crystal, theory, calculated smallest valence-to-conduction band separation at the same k-point [eV], observed
chalcopyrite CuAlS₂, DFT-PBEsol, 1.73, band gap 3.5 eV (chalcopyrite)